Crystal; Case; Theory; Remark; Height of P relative to the top atomic plane of the clean surface [Å]; Nearest-neighbor P–Ti distance [Å]; Nearest-neighbor P–Si distance [Å]; QTAIM charge of P [e]
subsurface interstitial P under the Si/Ti-terminated TiSi(210) surface; axes b < c < a, 1.0 P atoms/nm², most stable site up to 2.15 Å deep; rev-vdW-DF2; metastable, as a structure with a displaced host atom lies over 1 eV lower; -1.39; 2.22; 2.33; -1.44